RPBE//rev-vdW-DF2 predicts that the reaction CoH(PF3)4* → CoH(PF3)3* + PF3* on the Co/Si termination of CoSi(100) precovered by H at 10.2 per nm² (supercell area of 1.56 nm²) (remark: only an estimate, as no saddle converged) has an ETS − E(gas-phase reactant) of 3.70 eV.
r2SCAN+rVV10//rev-vdW-DF2 gives the reaction 2 Ni(iPr-dad)2(g) + 3 AlH3(N(CH3)3)(g) → Ni2Al3(s) + 3 N(CH3)3(g) + 32/3 CH3CCH(g) + 19/6 H2(g) + 8 NH3(g) (iPr-dad: 1,4-diisopropyl-1,4-diazabutadiene) (remark: this method missed its lab check, putting depositions too far uphill) an electronic energy of reaction of 17.81 eV, a Gibbs free energy change at 200 °C for gaseous reactants and products each at 1 bar of 0.99 eV, a Gibbs free energy change at 300 °C for gaseous reactants and products each at 1 bar of -2.24 eV and a Gibbs free energy change at 400 °C for gaseous reactants and products each at 1 bar of -5.45 eV.
optB88-vdW on rev-vdW-DF2 geometries predicts that an ordered monolayer of the silanetriol C7H10O3Si (O-H* + R-Si(OH)3 → O-Si(OH)2R* + H2O, R = benzyl) on β-Si3N4(0001) terminated with 6.0 OH nm⁻² and 6.0 NH nm⁻² (remark: not checked against measurements; the silanes aren't cross-linked; the uncoated surface has a lower, rebuilt form; a small difference, which magnifies errors) has a reaction energy per additional molecule as coverage goes from 2.00 to 4.00 nm⁻² (negative if favourable) of -1.0 eV.
r²SCAN gives an O atom (bonded to 1 In and 3 Ga; 2.69 Å from the defect) at an O vacancy holding one H (charge +1; as H on metal; the missing O was bonded to 3 Ga; nearest metals Ga at 1.9 Å, Ga at 2.3 Å, Ga at 2.7 Å, Ga at 2.9 Å and Ga at 2.9 Å) in amorphous In-Ga-O with In:Ga = 1:2 (remark: such values missed their lab check; a learned potential made the glass) a ¹⁷O C_Q of 3.60 MHz and a quadrupole asymmetry parameter η of 0.43.
binary-encounter-Bethe (BEB) theory on Hartree-Fock orbitals with an ωB97M-V threshold predicts that gaseous AsH2(NiPr2) (name: (diisopropylamino)arsine) (remark: not checked against measurements) has a σ_ion (total, electron impact, 8 eV) of 0.0213 Å², a σ_ion (total, electron impact, 10 eV) of 0.459 Å², a σ_ion (total, electron impact, 12 eV) of 1.19 Å², a σ_ion (total, electron impact, 15 eV) of 3.10 Å², a σ_ion (total, electron impact, 20 eV) of 8.06 Å² and a σ_ion (total, electron impact, 30 eV) of 15.4 Å².
HSE gives N on O's site next to a vacancy of Al in θ-Al2O3 (C2/m) (charge +1, spin 1/2, on the Al site with 4 O at a mean 1.77 Å and the O site with 3 Al at a mean 1.83 Å, about C1 symmetry, nucleus: Al with 6 O at 1.85 to 2.00 Å, part of the defect, 2.73 Å from the atom with the most spin) a ²⁷Al nuclear quadrupole coupling constant (NQCC) of 6.32 MHz, a η of 0.70 and a Voronoi atomic spin population ρ of 0.000 electrons.
r2SCAN+rVV10 predicts that the etch step HCl(g) → Cl (on 1 Zr) + H (on 1 O) (HCl splitting its H-Cl bond, starting over Zr and O) on hydroxylated m-ZrO2(001), bridging OH 7.5 nm⁻² (cell area 1.07 nm²) (remark: charges from the smooth valence density) has a Bader charge summed over all atoms from the incoming gas in the adsorbed-product configuration of -0.06 e.
r²SCAN predicts that a single-layer NbOI2 sheet with the NbOI2-type lattice (+2% along the halogen-bridged axis, metal-oxygen chain axis held at its value, relaxed from the polar configuration) (remark: not checked against measurements) has a valence band edge referenced to the upper vacuum level of -5.497 eV and a CBM energy referenced to the top-surface vacuum level of -4.388 eV.
HSE06 on r2SCAN geometries gives cubic BN (F-43m) with O on 6.25% of the N sites (5.3×10²¹ cm⁻³) (periodic array of neutral dopants, at the undoped r2SCAN lattice, no spin-orbit coupling) (remark: not checked against measurements) a Fermi energy measured from the bottom of the conduction band for rigid filling of the undoped host bands with as many electrons of 1.160 eV and a rigid-band DOS at EF of the host at the same n-type carrier concentration of 7.8e+21 per eV per cm³.
HSE gives the N_O-S_O complex in B4 ZnO (charge 0, spin 1/2, about Cs symmetry, nucleus: O with 4 Zn at 1.96 to 1.98 Å, 6.26 Å from the atom with the most spin, mean of 2 alike) a ¹⁷O isotropic hyperfine coupling constant of -2.16 MHz, a ¹⁷O dipolar hyperfine coupling T (A∥ = a_iso + 2T) of -1.16 MHz, a ¹⁷O CQ of -0.72 MHz, a η of 0.89, a Voronoi atomic spin population ρ of 0.007 electrons and a PAW-sphere p spin population of the atom of 0.006 electrons.
HSE06 on r2SCAN+rVV10 geometries gives monoclinic P21/c HfO2 with 12.5% cation-site Al doping and 3.12% of O sites vacant for charge compensation (in-plane cell vectors of the polar phase's (001) plane scaled by -2% biaxial strain, own orientation of lowest energy, one special quasi-random Hf28Al4O62 cell) (remark: not checked against measurements; a more distorted form of the stress-free polar phase is lower) a highest occupied energy level vs. that of the ferroelectric Pca2_1 film, aligned on the anions of -0.05 eV and an anion-aligned conduction band edge, with the polar Pca21 film's conduction band edge as zero of 0.10 eV.
RPBE on r2SCAN geometries predicts that Ti substituted at the Ni position in non-crystalline Ni55W45 (averaged over sites) (remark: not checked against measurements; a learned potential made the glass; only 1 site gave a value; sites were chosen for an easy hop of the host's atom) has an activation barrier for a jump into an adjacent vacant Ni site of 0.06 eV.
DD-r2SCAN predicts that the Al_Zn-H_i complex in zinc-blende ZnS (F-43m, cubic) (energetically preferred configuration in each charge state) (remark: not checked against measurements) has a defect relaxation volume for q = 0 of 1.3 Å^3, a slope of the defect formation energy versus biaxial strain in the (001) plane (tensile positive) for charge state 0 of -5 meV/%, a rate of change of the formation energy with uniaxial-stress tensile strain along [110], q = 0, lowest value over orientations of -14 meV/% and a rate of change of the formation energy with uniaxial-stress tensile strain along [110], q = 0, highest value over orientations of 9 meV/%.
r2SCAN on HSE06 geometries predicts that the Si_Al-V_Al complex in wurtzite AlN (P63mc, hexagonal) (charge 0, spin 1, about C1 symmetry, nucleus: Al with 4 N at 1.87 to 1.89 Å, 1.89 Å from the atom with the most spin) has a ²⁷Al nuclear quadrupole coupling constant (NQCC) of 3.48 MHz and a Voronoi atomic spin population ρ of 0.001 electrons.
r²SCAN predicts that Be interstitial at the As-core 30° Shockley partial dislocation in BAs (F-43m, cubic) (Burgers vector 1/6⟨112⟩, line along ⟨110⟩, glide plane (111), core structure: glide set, with its core atoms paired along the line, one defect per 13.5 Å of line) has a nearest-neighbour distance of Be in the bulk, charge state +2 of 2.07 angstrom and a q_Löwdin(Be), bulk, defect charge +2 of 1.60 e.
RPBE//r2SCAN+rVV10 gives the reaction Zn (adatom) + Ga (top layer) → Zn (top layer) + Ga (adatom) (incorporation of an adatom) on bare GaAs(110) surface (1.35 nm² supercell) (remark: not checked against measurements) an E_inc (negative = favorable) of -0.19 eV.